Calculated properties

At the B3LYP-D4/C-PCM level, aqueous Ge–Ge bond scission in the Ge model cluster Ge(GeH$_{3}$)$_{2}$(OH)–GeH$_{3}$ by HF (3 further explicit waters, etchant at 1 mol/L, direct path with no adduct) (remark: this method missed its lab check; ωB97M-V's barriers for Ge and SiGe are far above those from measured etch rates) shows a Gibbs free energy at 25 °C of the upper point relative to the lower point (points taken from the ωB97M-V barrier) of 142.0 kJ mol⁻¹.

At the r²SCAN ΔSCF on r²SCAN+rVV10 geometries level, a surface Al atom (bonded to 3 O, and to C of the adsorbate; 0.4 Å above the adsorbate-free surface's top heavy atom) beside reacted GaEt3 (split into C4H10Ga (on Al and O) and C2H5 (on Al)) on bare α-Al$_{2}$O$_{3}$ (0001) substrate (coverage 0.73 per nm²) (remark: its lab check passed, but had no case like this; other products may be lower) shows an Al 2p3/2 BE shift from the substrate signal of -0.08 eV, an initial-state component of the Al 2p3/2 binding energy shift with respect to the substrate line of -0.23 eV and a ΔBE_final(Al 2p3/2) vs. substrate peak of 0.15 eV.

According to ωB97M-V/SMD//B3LYP-D4, the second intermediate in the aqueous cleavage of the Si-O bond of Si(OH)3-OB(OH)3⁻ (a cluster model of borosilicate glass) by F⁻ (3 further explicit waters, etchant at 1 mol/L, associative path; at this point: adduct) (remark: continuum solvation is poor at so high a charge) has a Wiberg bond index of the Si–O bond to the leaving group of 0.41, an IAO charge on the central Si atom of 1.91 e, an IAO charge q(O) of the leaving atom of -0.78 e and a Wiberg bond index of the newly formed Si–F bond of 0.49.

According to r²SCAN-D4//ωB97X-D3(BJ), electron-impact ion-pair formation from gas-phase Rh(NH$_{2}$) giving Rh⁺ + NH$_{2}$⁻ (remark: not checked against measurements; an atom's spin-orbit lowering may be too small) has a thermodynamic threshold energy at 0 K of 9.75 eV.

According to harmonic transition-state theory on rev-vdW-DF2, the reaction N$_{2}$H$_{4}$* + Br* → NH$_{2}$NH* + HBr* on the Mo(110) surface (remark: this method missed its lab check on barriers; only an estimate, as no saddle converged) has a log10(k$_{f}$/s⁻¹) at 200 °C, per site at unit coverages of -4.8, a log10(k$_{f}$/s⁻¹) at 300 °C, per site at unit coverages of -1.6, a log10(k$_{f}$/s⁻¹) at 400 °C, per site at unit coverages of 0.6 and a log10 of the backward rate constant in site⁻¹ s⁻¹ at 300 °C and unit coverages of 8.3.

At the r²SCAN+rVV10 on rescaled r²SCAN geometries level, O trapped at a vacancy of Si in dinickel silicide [Pnma] (O next to 1 Si and 4 Ni) (remark: not checked against measurements) shows an interstitial O–vacancy binding energy without zero-point correction (positive = attractive) of 0.76 eV and a vacancy trap binding energy for the oxygen interstitial (attraction positive, r2SCAN ZPVE included) of 0.74 eV.

According to r²SCAN ΔSCF, an O atom (of a hydroxyl; neighbours Ga at 1.90 Å (which has 4 O), Ga at 1.90 Å (4 O); H at 1.002 Å; 1.0 Å from the defect) at an O vacancy holding two H (charge +2; as one H on metal and a hydroxyl; the missing O was bonded to 1 In and 2 Ga; nearest metals In at 2.0 Å, Ga at 2.2 Å, Ga at 2.2 Å, Ga at 3.2 Å and In at 3.3 Å) in amorphous In-Ga oxide (In:Ga = 1:1) (remark: a learned potential made the glass; the structure isn't a minimum in HSE06; without the cell's charged background, about 0.2 eV higher per unit of positive charge) has an O 1s core-level shift (CLS) from the mean O binding energy in the pristine film of 1.66 eV.

At the transition-state theory on rev-vdW-DF2//r²SCAN+rVV10 level, the reaction GaCH3(g) + H* → GaH(CH3)* (insertion in a surface bond) at a surface Al atom on AlN(0001):H (H on three top atoms in four, 1.00 nm² cell) (remark: not checked against measurements; the saddle may be that of another motion) shows a lg(r/s⁻¹) per free surface site, gas → TS, 1 Torr, 1600 °C of 4.4, a log10 k (s⁻¹) for barrier crossing from the adsorbed state, 1100 °C of 7.7, a log10 k (s⁻¹) for barrier crossing from the adsorbed state, 1350 °C of 8.5 and a log10 k (s⁻¹) for barrier crossing from the adsorbed state, 1600 °C of 9.1.